Simulation summary

Calculations on Zr on the Nb site (Zr_Nb) (next to 3 C and 3 N) in TaNb2CN2 in P-6m2, #187 (substituted fraction x = 1/16) with SOGGA yield a density of states N(E) averaged over approximately E_F ± 0.4 eV of 0.349 states/eV per atom.